[r2SCAN] Hf2Ag3In2 (C2/m): number of electrons in occupied 5d states per Hf atom = 3.1, centroid of the occupied Hf 5d PDOS (EF = 0) = -1.74 eV, number of electrons in occupied 4d states per Ag atom = 9.8, centroid of the occupied Ag 4d PDOS (EF = 0) = -5.12 eV, number of electrons in occupied 5s states per In atom = 1.2, centroid of the occupied In 5s PDOS (EF = 0) = -6.25 eV
[r2SCAN] Rb(H₂SO₄)(HSO₄) (P2₁/c): energy spacing of the two uppermost valence bands = 0.00 eV
[r2SCAN] Sc₂ZrZnN (P4/mmm): worst-axis resistivity scaling figure of merit ρ0 × λ = 26.1 ×10⁻¹⁶ Ω m²
[r2SCAN+U+rVV10] CuMn₃I₈ (C2/m): plasma frequency = 0.81 eV, Fermi velocity vF (rms) = 1.82 ×10⁵ m/s, figure of merit ρ0λ = 152 ×10⁻¹⁶ Ω m², lowest plasma frequency ωp = 0.60 eV, maximum Drude plasma frequency = 1.05 eV, electrical resistivity times electron mean free path (ρ·λ) for transport along the best axis = 88.5 ×10⁻¹⁶ Ω m²
[r2SCAN] MgPdAl₃ (Pnma): number of electrons in occupied 4d states per Pd atom = 9.4, centroid of the occupied Pd 4d PDOS (EF = 0) = -4.60 eV, number of electrons in occupied 3p states per Al atom = 2.4, centroid of the occupied Al 3p PDOS (EF = 0) = -3.61 eV
[r2SCAN+U] RbCoPuCl₆ (P312): net magnetization = 0.2 μB per atom
[r2SCAN] YAg₂Al (Fm3̄m): Bader volume averaged over Y sites = 14.9 Å3, Bader volume averaged over Ag sites = 23.4 Å3, Bader volume averaged over Al sites = 17.0 Å3
[r2SCAN+rVV10] Cs₂BeHfTe₄ (Fddd): shortest Be–Te distance = 2.52 Å, shortest Hf–Te distance = 2.69 Å, shortest Cs–Te distance = 3.81 Å
[r2SCAN] ScZr₂Au₃ (Cmmm): theoretical band gap with SOC = 0.00 eV
[r2SCAN] Ta₂CuZn₃ (P6₃/mmc): DOS at EF with SOC = 0.83 per eV per atom, E_coh with spin-orbit coupling = 3.99 eV atom⁻¹
[r2SCAN] TiPd₃In₂ (P4/mmm): absorption cross section per unit volume of a small sphere in water from 400 to 700 nm = 18 μm²/μm³, absorption cross section per unit volume of a small sphere in water from 700 to 1350 nm = 4.5 μm²/μm³
[r2SCAN] TlSr2SbO6 (P21/c): zz component of the Sb electric-field-gradient tensor in its principal axis system = 1.00 ×10²¹ V/m², EFG asymmetry (Sb) = 0.40, magnitude of CQ(Sb) = 13.2 MHz, highest ν_NQR(Sb) = 3.83 MHz
[r2SCAN] LiCuO₂ (C2/m): Bader volume averaged over Li sites = 3.0 Å3, Bader volume averaged over Cu sites = 9.0 Å3, Bader volume averaged over O sites = 12.6 Å3
[r2SCAN] Ti₃ZnAl (Cmcm): theoretical Eg = 0.0 eV
[r2SCAN+rVV10 shifted to the HSE06 gap] Bi₃AsS₆ (Cmc2₁): a-axis refractive index at 589 nm = 4.05, index of refraction along b at a wavelength of 589 nm = 4.48, refractive index at 589 nm for light polarized along c = 4.81
[r2SCAN] La₅ScAg₆ (Immm): volume per atom = 26 Å³/atom